First-principles data

When ZrNi2Cu3 (P6/mmm) is calculated with SOGGA, the lowest zone-center optical phonon frequency (negative if imaginary) is 37.75 cm⁻¹.

When YScAg2Ge2 (P3m1, #156) is calculated with r2SCAN meta-GGA, the formation energy per atom is -0.62 eV per atom.

We ran HSE06 hybrid DFT on Sr3TiSn2O9 (P-3m1, #164) and found that its effective mass of electrons is 0.69 m0.

When K2Li2ThS4 (C2/m, #12) is calculated with HSE06 hybrid DFT (remark: doubtful), the effective mass of electrons is 0.82 m0.

We ran r2SCAN+rVV10 on LiSb3O4Cl2 (Amm2, #38) ((100)-plane biaxial strain: +2%) and found that its E(ε) − E(0) is 5.915 meV atom⁻¹ and its mean in-plane stress (negative in compression) is 2.789 GPa.

When Rb2NaRhI4Br2 (C2/m, #12) is calculated with AM05, the theoretical smallest direct gap is 1.390 eV.

When Be4CdZn3S8 (P3m1, #156) is calculated with PBEsol+D3(BJ), the direction-averaged hole mass mh (harmonic mean) is 0.727 m0.

When Ba3STe2 (P-3m1) is calculated with r2SCAN meta-GGA, the bulk modulus is 34 GPa.

We ran r2SCAN meta-GGA on SnZn4Se5 (Imm2, #44) and found that its volume is 25.1 Å3/atom.

When RbLiMg3O4 (Cm) is calculated with HSE12s, the theoretical band gap is 5.45 eV.

We ran DFT (PBEsol) on CaAg2S2 (I4/mmm, #139) and found that its effective mass of electrons is 0.14 m0.

When Al7PAs6 (R3m) is calculated with PET-OMat-S (machine-learned potential), the lowest zone-center optical phonon frequency (negative if imaginary) is 41.33 cm⁻¹, the direction-averaged lattice contribution to the thermal conductivity at room temperature is 47.65 W/m-K, the phonon thermal conductivity perpendicular to the c-axis at room temperature is 52.10 W/m-K, the lattice thermal conductivity in the c direction at room temperature is 38.74 W/m-K and the isotopically pure lattice thermal conductivity κ_pure at room temperature, averaged over x, y and z is 47.65 W/m-K.